gas-phase InF3 + TiCl4 ligand-exchange product complex before dissociation into InClF2 and TiCl3F, multiplicity = 1 by ωB97X-D3(BJ) → entropy with respect to the infinitely separated reactants (298 K, 1 bar) -143.2 J/(mol K), In···Cl separation in the additional bonding contact between the reactants 2.37 Å, Mayer bond order of the additional In–Cl bond between the two reactants 0.68, F···Ti separation in the additional bonding contact between the reactants 1.88 Å, Mayer bond order of the additional F–Ti bond between the two reactants 0.57, Hirshfeld charge of the first reactant fragment -0.01 e
amorphous In-Zn-O with In:Zn = 1:3, O atom (neighbours Zn at 2.06 Å (which has 4 O), Zn at 2.08 Å (4 O), In at 2.13 Å (4 O), In at 2.17 Å (5 O); 2.64 Å from the defect) at an O vacancy holding one H (charge +1; as H on metal; the missing O was bonded to 1 In and 3 Zn; nearest metals Zn at 1.7 Å, Zn at 2.2 Å, In at 2.2 Å, Zn at 2.5 Å and Zn at 3.2 Å) by LAK on r2SCAN geometries (remark: such values missed their lab check; a learned potential made the glass) → ¹⁷O NMR quadrupolar coupling parameter C_Q 2.22 MHz, asymmetry η_Q of the quadrupole coupling tensor 0.45
CSi (No. 186), Sc_Si at the C core of the vacancy-type Frank partial, 4H polytype, b = 1/4[0001], ξ along ⟨11-20⟩, faulted (0001) plane, lowest-energy core among those searched, 12.3 Å line length per defect by HSE06 on r2SCAN geometries (remark: the same calculation in r2SCAN missed its lab check in Si; the clean core has a lower form, which was corrected for) → defect–dislocation binding energy at E_F = E_V + 0.74 eV, positive for attraction 3.57 eV, defect–dislocation binding energy at E_F = E_V + 2.27 eV, positive for attraction 2.42 eV
GaP (F-43m) with Si on 6.25% of the P sites (1.5×10²¹ cm⁻³), periodic array of neutral dopants, at the undoped r2SCAN lattice, no spin-orbit coupling by HSE06 on r2SCAN geometries (remark: not checked against measurements; the mass is rough, as the band is strongly mixed) → v_doped/v_undoped (band velocity at the Fermi surface, supercell folding corrected) 1.03
a-Hf0.5Zr0.5O2/a-SiO2 stack, O atom (bonded to 2 Si at 1.71 to 1.76 Å and 1 Zr at 2.16 Å; 1.5 Å from the defect's centre; 0.7 Å into the amorphous SiO2 from the interface) at an O vacancy (charge +2; 0.3 Å into the amorphous Hf0.5Zr0.5O2 from the interface) in a stack by HSE06 ΔSCF (remark: atoms' shifts narrowly missed their lab check; one small model of the interface; includes a wider rearrangement of the stack; atoms move off their sites) → O 1s binding energy shift with respect to the same atom without the defect 3.45 eV
amorphous Si:H at 10 at.% H concentration (cell composition H12Si108), reaction Si-H + NH3 → Si-NH2 + H2 of one molecule with one Si-H bond, attack on Si at one representative 1.5 Å bond, its nearest-neighbour distances being 1.50 Å to H and 2.35, 2.36 and 2.36 Å to Si, with the outgoing H attached to 1 Si by r2SCAN on r2SCAN+rVV10 geometries (remark: barely checked against measurements; a learned potential made the glass; probably about 0.2 eV too low, to judge by coupled cluster on molecules; the highest of 2 saddles) → E_TS − E(lowest state of the molecule beside the bond) 0.37 eV
a single Ti adatom on monolayer MoSe2 by r2SCAN+rVV10 (remark: this method missed its lab check on barriers; the program warned about an electronic state) → minimum activation energy for surface diffusion by hopping 0.411 eV
XeF2 adsorbed on bare rutile-phase TiO2(110), adsorbed without dissociation, 0.87/nm² by ωB97M-V//r2SCAN+rVV10 (remark: not checked against measurements; depends on the slab's thickness; at best metastable, as a reacted form is lower in r2SCAN+rVV10) → binding energy to the surface (negative if bound) -1.01 eV
amorphous In-Ga-Zn oxide (In:Ga:Zn = 2:1:2), Ga atom (bonded to 5 O; 3.19 Å from the defect) at an O vacancy holding one H (charge +1; as H on metal; the missing O was bonded to 2 In and 1 Zn; nearest metals In at 2.1 Å, Zn at 2.5 Å, Zn at 2.6 Å, In at 2.7 Å and Zn at 3.2 Å) by LAK on r2SCAN geometries (remark: such values missed their lab check; a learned potential made the glass; the sign means little, as η is near 1) → ⁷¹Ga C_Q 21.1 MHz
monoclinic O2Zr, hydrogen–calcium defect pair (H_i–Ca_Zr), charge 0, spin 1/2, about C1 symmetry, nucleus: O with 2 Zr at 2.09 to 2.14 Å, 1 O at 2.30 Å and 1 Ca at 2.50 Å, with the most spin by PBEsol on HSE06 geometries (remark: this charge is never the stable one) → ¹⁷O hyperfine coupling (A_xx + A_yy + A_zz)/3 -31.4 MHz, ¹⁷O anisotropic HFCC A_aniso (A∥ = A_iso + 2A_aniso) -75.8 MHz, C_Q(¹⁷O) -8.19 MHz, spin density integrated over the atom's Voronoi cell 0.508 electrons
ZnTe (F-43m) with Sb on 6.25% of the Te sites (1.1×10²¹ cm⁻³), periodic array of neutral dopants, at the undoped r2SCAN+rVV10 lattice, no spin-orbit coupling by TASK on r2SCAN geometries (remark: not checked against measurements) → VBM position above E_F in the charged, jellium-compensated undoped cell with the same hole count 0.257 eV
Pca2₁ Hf0.5Zr0.5O2 with 3.12% Be on cation sites, compensated by vacancies on 1.56% of O sites, film orientation (111), biaxial strain 0%, one Zr16Hf15BeO63 SQS, switching path: uniform, polar ↔ spacer layer swap by DFT (PBEsol) (remark: not checked against measurements) → ferroelectric switching barrier 48.6 meV per formula unit, end-point energy difference of the switching path (final minus initial) at fixed dopant arrangement 5.7 meV per formula unit, P_s along c (ΔP/2) 47.9 μC/cm²
Pmn21-HfO2 (polar orthorhombic) as a freestanding (101) slab 6 cation layers thick, hkl with respect to a = 3.4 Å, b = 5.1 Å, c = 3.8 Å, both surfaces with 2 adsorbed H2O per 26 Å² supercell, surfaces named by the as-cut polarization direction by r2SCAN+rVV10 (remark: not checked against measurements; the film left that phase as it relaxed, and what it became depends on the search; sensitive to the arrangement of H; the k-mesh can miss a band edge) → ionization potential E_vac − E_VBM at the positively polarized surface 7.10 eV, ionization potential (IP) of the negative polar face 7.01 eV, electron affinity of the positive polar surface 2.19 eV, χ (P⁻ surface) 2.09 eV, calculated band gap (counting any surface states) 4.91 eV
bare Ta(110), surface Ta atom (bonded to 10 Ta, and to Cl and Al of the adsorbate; 0.1 Å above the adsorbate-free surface's top heavy atom; one of 2 alike) beside the adsorbed product of the step AlCl3 → AlCl2* + Cl*, coverage 0.81 per nm² by r2SCAN on r2SCAN+rVV10 geometries (remark: the product may have lower forms) → initial-state Bader charge of Ta (no core hole) 0.16 e, q_Bader(Ta) with the core hole (hole charge included) -0.59 e, spread of initial-state Ta 4f7/2 binding-energy shifts over like sites (maximum minus minimum) 0.16 eV
abstraction reaction WOF4 + GeH3 → WOF3 + GeH3F in the gas phase by transition-state theory with Eckart tunneling on ωB97M-V//ωB97X-D3(BJ) (remark: not checked against measurements; strong spin-orbit coupling is left out) → log₁₀ of the rate coefficient in cm³ molecule⁻¹ s⁻¹ at 100 °C in the high-pressure limit -16.8, log₁₀ of the rate coefficient in cm³ molecule⁻¹ s⁻¹ at 200 °C in the high-pressure limit -15.9, log₁₀ of the rate coefficient in cm³ molecule⁻¹ s⁻¹ at 300 °C in the high-pressure limit -15.4, log₁₀ of the rate coefficient in cm³ molecule⁻¹ s⁻¹ at 400 °C in the high-pressure limit -14.9
a-InGaZnO (In:Ga:Zn = 4:1:1), Ga atom (with a share of the trapped electrons; neighbours O at 1.87, 1.88 and 1.96 Å; nearest metal Zn at 2.49 Å; 1.74 Å from the defect) at an O vacancy (charge 0; the missing O was bonded to 2 In, 1 Ga and 1 Zn; nearest metals Zn at 1.7 Å, Ga at 1.7 Å, In at 2.4 Å, In at 2.4 Å and Ga at 3.3 Å) by DFT (r2SCAN) (remark: such values missed their lab check; a learned potential made the glass) → ⁷¹Ga C_Q 22.2 MHz, asymmetry η_Q of the quadrupole coupling tensor 0.53
1T-HfS2 (No. 164), hafnium-site vanadium by r2SCAN+rVV10 with HSE06 band edges (remark: this method missed its lab check on levels) → ZPL of the conduction-band-to-defect transition (initial charge state 0) 1.21 eV, lattice relaxation energy for electron capture by the 0 charge state 0.43 eV, average phonon energy for electron capture in charge state 0 33 meV, lower limit of the Huang-Rhys parameter for electron capture at q = 0 12.8, classical electron capture barrier for charge state 0 0.36 eV, free-to-bound emission linewidth at room temperature (electron capture in charge state 0) 0.37 eV
amorphous In-Ga-Zn oxide (In:Ga:Zn = 1:2:1), O atom (neighbours Ga at 1.80 Å (which has 4 O), In at 2.09 Å (5 O), In at 2.25 Å (6 O)), defect-free, quenched sample 7, 1 eV broadening, energy scale calibrated to ZnO's measured peak by r2SCAN with a full core hole (remark: such values missed their lab check; a learned potential made the glass) → X-ray absorption onset E_onset at the O K edge (0.25 Mb criterion) 531.86 eV, centre of gravity of the oxygen K-edge X-ray absorption spectrum over 528–548 eV 538.08 eV, location of the 1st of 3 maxima in the O K-edge absorption cross-section 533.2 eV, energy of the 2nd of 3 maxima in the oxygen K-edge X-ray absorption spectrum 536.2 eV, O K-edge XAS peak energy E_peak (3rd of 3) 543.8 eV
gaseous GaH3(AsH3), name: (arsine)trihydridogallium by G0W0@ωB97X-D3(BJ)//ωB97X-D3(BJ) (remark: not checked against measurements) → ionization energy of occupied level 2, counted from the highest, degenerate levels grouped 11.0 eV, ionization energy of occupied level 3, counted from the highest, degenerate levels grouped 14.3 eV, ionization energy of occupied level 4, counted from the highest, degenerate levels grouped 15.3 eV, ionization energy of occupied level 5, counted from the highest, degenerate levels grouped 21.9 eV, ionization energy of occupied level 6, counted from the highest, degenerate levels grouped 25.2 eV
4H-SiC:Ti (P63mc, [Ti] = 1.3×10²¹ cm⁻³, 2.78% of Si sites), neutral dopant in a periodic supercell, quasi-cubic site with 4 C neighbors, undoped r2SCAN lattice parameters, 3m site symmetry, without SOC by HSE06 on r2SCAN geometries (remark: not checked against measurements; another form is close in energy, and other methods may prefer it) → mean energy of the third-lowest Ti d level in the conduction band (above the valence band edge) 4.36 eV, bottom of the third-lowest Ti d level in the conduction band (above the valence band edge) 4.36 eV, top of the third-lowest Ti d level in the conduction band (above the valence band edge) 4.36 eV, filling of the third-lowest Ti d level in the conduction band 0.0 %, share on Ti of the third-lowest Ti d level in the conduction band 34 %
NH3-promoted aqueous hydrolysis of the Si-Si bond of SiH2F-SiH3 (Si cluster model), 3 extra explicit H2O, [etchant] = 1 M, associative alternative to the lowest pathway found by LC-ωPBE-D3(BJ)/SMD//B3LYP-D4 (remark: this method missed its lab check) → Δ‡G at 25 °C (greatest increase from the reactants or any preceding local minimum) 60.4 kJ mol⁻¹
Ge (No. 227), Cr dopant at an Ge lattice site, 1/2⟨110⟩{001} Lomer edge dislocation,, Burgers vector 1/2⟨110⟩, line along ⟨110⟩, glide plane (001), core structure: 5/7 ring, one defect per 16.1 Å of line by HSE06 on r2SCAN geometries (remark: not checked against measurements; an electronic state is unsure; the crystal between the cell's cores is strongly sheared) → ground-state charge of the core-segregated defect, Fermi level 12% of the gap above the valence band edge -2 e, lowest-formation-energy charge state in the bulk crystal, E_F − E_V = 12% of E_g 0.00 e, charge transition level ε(0/-1) in the bulk, relative to the VBM 0.36 eV, charge transition level ε(-1/-2) in the bulk, relative to the VBM 0.74 eV
Si3N4/GaN structure with polar interfaces, N atom (bonded to 1 N at 1.52 Å, 2 Si at 1.90 to 1.92 Å and 1 Ga at 2.14 Å; 0.0 Å from the defect's centre; 1.4 Å into the amorphous Si3N4 from the interface at the Ga face (0001) of GaN) at an N dangling bond (backed by two Si and one Ga) (charge +1; 1.4 Å into the amorphous Si3N4 from the interface at the Ga face (0001) of GaN) in a stack by hybrid DFT (HSE06) (remark: one small model of the interface) → IAO atomic charge of nitrogen in the electronic ground state -0.63 e
H-terminated Si(100)-(2×1) (one H per dimer atom), one impact of a neutral 50 eV Ar atom, incident at 75° from the normal, on a line that passes 1.61 Å from H 1.4 Å above the top and 0.75 Å from H 1.4 Å above the top, slab at 0 K, at the moment of the greatest force on the projectile by DFT (r2SCAN) (remark: not checked against measurements; one trajectory, not a mean) → relative potential energy (reference: substrate at rest, projectile far from the surface) 8.68 eV